formula, space group, system, method, remark, result
C₃Mo₂SiZr₂, "Imm2, #44", -, HSE06, doubtful: it includes the strain energy of another functional's geometry, formation energy -0.1 eV/atom
Al₂In₂NP₃, "P3m1, #156", -, PBEsol, -, formation energy -0.3 eV/atom
Nb3Pd, Pm-3n, -, PET-OMAD-S (machine-learned potential), -, shear modulus (Hill average) 68.19 GPa; Young's modulus (Hill average) 181.3 GPa; elastic constant C11 314.1 GPa; elastic constant C12 108.4 GPa; elastic constant C44 51.49 GPa; Poisson's ratio (Hill average) 0.329
cubic antiperovskite AuCa₃N, -, -, PET-MAD-S 1.6 (machine-learned potential), without LO-TO splitting, highest zone-center phonon frequency 340 cm-1
Al₃CuRh₂, "P4/mmm, #123", -, rMS-RPBEl, doubtful: it includes the strain energy of another functional's geometry, formation energy -0.9 eV/atom
Sr2RuH6, Fm-3m, -, PBEsol+DMFT, -, calculated band gap 2.6 eV
CN₅Nb₄V₂, "P3m1, #156", -, PBEsol, -, lowest optical phonon at the zone centre (negative if imaginary) 81.92 cm⁻¹; resistivity from phonons at 300 K (in the basal plane) 18.65 μΩ cm; resistivity from phonons at 300 K (along c) 55.10 μΩ cm; electron-phonon coupling constant λ 0.259; electrons' mean free path at 300 K 8.134 nm
HSeTl, "P1̄, #2", -, HSE06+D3(BJ), -, volume 24 Å³/atom
AsGaNi₆, "P4/mmm, #123", -, N12, -, density of states within about 0.2 eV of the Fermi level 0.680 states/eV per atom
I₂NaO₆Rb, "Pm, #6", -, r2SCAN, -, hole mass (harmonic mean over directions) 0.613 m_e
Au₂Cu₂In, "C2/m, #12", -, optB88-vdW, doubtful: it includes the strain energy of another functional's geometry, formation energy 0.0 eV/atom
CdCl₆Nb₂, "C2/m, #12", -, LDA, doubtful: it includes the strain energy of another functional's geometry, formation energy -1.3 eV/atom
CoCu₂La, "R3m, #160", -, PET-OMat-S (machine-learned potential), without LO-TO splitting, highest zone-center phonon frequency 240 cm-1
BaNbO₆Ta, "Cm, #8", under uniaxial strain of +1.5% in the [001] direction, HSE06, -, calculated smallest direct gap 5.312 eV
GeO₈TiZr₂, "Cmm2, #35", in the HfZr₂TiO₈ lattice, GW (G₀W₀@HSE06), -, calculated band gap 4.1 eV
AuNd₂Si₂Zn, "P6̄m2, #187", P = 2 GPa, LDA (VWN), -, net magnetic moment 1.2 μB/atom
Ge₂PbSnTe₆, "P312, #149", "(0001) biaxial strain, ε = -1%", r²SCAN+SOC, -, density of states within about 0.2 eV of the Fermi level 0.310 states/eV per atom
RuWP2, P63/mmc, -, SOGGA, -, formation energy -0.5 eV/atom
NO₂ (nitrogen(IV) oxide), "P1̄, #2", P = 4 GPa, sX-LDA, -, calculated band gap 3.8 eV
BaMgSb, I4/mmm, -, TM, -, formation energy -0.8 eV/atom
CLu₅, "R3̄m, #166", -, PBEsol, -, density 10.30 g/cm³; mean distance to the nearest neighbour 2.861 Å; lattice constant a 3.405 Å; lattice constant c 42.72 Å; mean distance from the Lu site to its first shell of neighbours 3.280 Å
RuCuAl4, P3m1, -, PBEsol, without LO-TO splitting, highest zone-center phonon frequency 341 cm-1
AlCd₂NaS₄, "I4̄2m, #121", -, vdW-DF3-opt2, -, elastic Debye temperature 236.8 K
C₂N₂Nb₃V, "Pmm2, #25", -, r2SCAN, -, formation energy -0.9 eV/atom